formula & space group & case & functional & remark & ionization potential [eV] \\
\hline
Ga$_{5}$N$_{2}$P$_{3}$ & Imm2 & (100)-oriented surface, film 3.6 angstroms in thickness & HSEsol & - & 6.32 \\
Sn$_{3}$Se$_{2}$S$_{4}$ & P$\bar{1}$ & freestanding sheet, 1L & rev-vdW-DF2 & - & 6.62 \\
vacancy-ordered double perovskite rubidium hexabromopalladate & - & (110)-oriented surface, film 10.9 angstroms in thickness & HISS & - & 7.61 \\
B4CO4 & - & (110) film, about 12 Å thick (on the ordered crystal's own axes), with S for the outermost O & MVS & - & 6.66 \\
CaNb2O6 & C2/m & (010) surface, 5.7 Å film & DFT (r2SCAN) & - & 6.77 \\
In3AlN3P & P3m1 & (11-20) surface, 3.5 Å film & vdW-DF2 & - & 5.40 \\
Sn2HfSiO6 & R3 & sheet, 3 layers & DFT (r2SCAN) & doubtful & 4.78 \\
calcium pyrotantalate & C2/m & (110)-oriented surface, film 16.3 angstroms in thickness & DFT (PBEsol) & - & 6.61 \\
FrNa$_{2}$SbS$_{4}$ & I$\bar{4}$2m & (100)-oriented surface, film 11.0 angstroms in thickness & TASK & - & 6.02 \\
Mg$_{2}$AgAlSe$_{4}$ & I$\bar{4}$2m & (100)-oriented surface, film 5.9 angstroms in thickness & hybrid DFT (HSE06) & - & 6.39 \\
cadmium iodide & - & Hg substitutional on Cd in a sheet, 1/12 substitution & DFT (PBEsol) & - & 6.25 \\
AlPSiS & P3m1 & sheet, 2 layers & HLE16 & doubtful & 7.59 \\
Hf3Zr2Se10 & - & neutral Hf-on-Zr antisite in a sheet, 30-atom cell & DFT (r2SCAN) & - & 5.80 \\
BaSn$_{2}$Te$_{3}$ & C2/c & (001)-oriented surface, film 8.7 angstroms in thickness & DFT (r2SCAN) & - & 4.60 \\
CsAuTe & Pmma & (001)-oriented surface, film 7.3 angstroms in thickness & hybrid DFT (HSE06) & - & 3.76 \\
BaBe2N2 & I4/mcm & (101) surface, 4.7 Å film & DFT (PBEsol) & - & 2.86 \\